We ran GGA-PBEsol on GaAl$_{3}$N$_{2}$P$_{2}$ (No. 156) and found that its G$_{H}$ is 51.05 GPa, its E$_{VRH}$ is 133.3 GPa, its C$_{11}$ is 177.2 GPa, its C$_{12}$ is 72.25 GPa, its C$_{13}$ is 75.45 GPa and its C$_{33}$ is 234.4 GPa.